[a collision-limit estimate on ωB97M-V//PBE0-D3(BJ)] gas-phase reaction [SrMe2]2 → 2 SrMe2 (remark: not checked against measurements): upper-limit estimate of log10(k∞ / s⁻¹) at T = 200 °C = -5.8, upper-limit estimate of log10(k∞ / s⁻¹) at T = 300 °C = -1.6, upper-limit estimate of log10(k∞ / s⁻¹) at T = 400 °C = 1.4
[a collision-limit estimate on CCSD(T)//PBE0-D3(BJ)] gas-phase reaction TiCl4(OH2) → TiCl4 + H2O (remark: not checked against measurements; at the collision or kT/h limit): upper-limit estimate of log10(k∞ / s⁻¹) at T = 200 °C = 13.0